compound, system, method, remark, result
β-Si3N4(0001) surface with 6.0 NH2/nm² and 6.0 NH/nm², "reaction N-H* + Ni(acac)2 → N-Ni(acac)* + Hacac (first ligand exchange), periodic surface cell, 1.50 nm²", transition-state theory on ωB97M-V//r2SCAN+rVV10, r2SCAN+rVV10 missed its lab check on barriers; a spin crossing wasn't calculated; the products lie above the transition state, "log10 of the rate constant of crossing the barrier in s⁻¹ (from the adsorbed state, 100 °C) -11.7; log10 of the rate constant of crossing the barrier in s⁻¹ (from the adsorbed state, 200 °C) -6.5; log10 of the rate constant of crossing the barrier in s⁻¹ (from the adsorbed state, 300 °C) -3.1; log10 of the rate constant of crossing the barrier in s⁻¹ (from the adsorbed state, 400 °C) -0.7"
"Ge(100)-(2×1):OH,H with one OH and one H per dimer and the OH groups aligned along one side of the row", "reaction O-H* + SiCl4 → O-SiCl3* + HCl (first ligand exchange), periodic surface cell, 1.28 nm²", transition-state theory on ωB97M-V//r2SCAN+rVV10, r2SCAN+rVV10 missed its lab check on barriers, "log10 of the rate constant of crossing the barrier in s⁻¹ (from the adsorbed state, 300 °C) 10.3; log10 of the rate constant of crossing the barrier in s⁻¹ (from the adsorbed state, 400 °C) 10.7"
α-cristobalite SiO2(101) with 4.9 single silanols per nm², "etch step (*O)3SiF + HCl(g) + H2O(g) → (*O)2SiClF + *OH + H2O(g) (HCl breaking the Si-O back bond, with H2O as the proton's relay), 1.63 nm² cell", transition-state theory on rev-vdW-DF2//r2SCAN+rVV10, r2SCAN+rVV10 missed its lab check on barriers; a higher saddle may lie on the way; a proton is already shared or passed in the adsorbed state; the products lie above the transition state, "log10 of the rate constant of crossing the barrier in s⁻¹ (from the adsorbed state, 25 °C) -17.3; log10 of the rate constant of crossing the barrier in s⁻¹ (from the adsorbed state, 250 °C) -3.9"
otherwise clean Si(001)-2×1 with an in-plane strain of −1.5%, "reaction SiH2Cl* → SiHCl* + H* (decomposition of an adsorbed fragment; the group's H moves to a surface Si atom that is three or more bonds from its site, and its Si atom bonds to a surface Si atom that is two bonds from its site) at the two atoms of one dimer (Si-SiH2Cl and Si-Cl), periodic surface cell, 2.29 nm²", transition-state theory on r2SCAN+rVV10, this method missed its lab check on barriers; a bare dimer is flat rather than buckled in some state; a spin crossing wasn't calculated; the reference surface relaxed to a lower form, log10 of the rate constant of crossing the barrier in s⁻¹ (400 °C) 6.1; log10 of the rate constant of crossing the barrier in s⁻¹ (600 °C) 7.6; log10 of the rate constant of crossing the barrier in s⁻¹ (800 °C) 8.6; log10 of the rate constant of crossing the barrier in s⁻¹ (1000 °C) 9.3
amorphous Al2O3 with 7.2 F per nm², "ligand transfer F* + AlCl3 → Cl* + AlFCl2, which hands Cl to a top Al atom (originally bonded to 2 O and 2 F), 1.11 nm² cell", transition-state theory on r2SCAN+rVV10, "this method missed its lab check on barriers; one patch of a glass that a learned potential made; the barrier may be largely the molecule's release from another site; the products lie above the transition state; the surface is metastable, as it has a lower form", "log10 of the rate constant of crossing the barrier in s⁻¹ (from the adsorbed state, 150 °C) 2.0; log10 of the rate constant of crossing the barrier in s⁻¹ (from the adsorbed state, 250 °C) 3.9; log10 of the rate constant of crossing the barrier in s⁻¹ (from the adsorbed state, 350 °C) 5.3"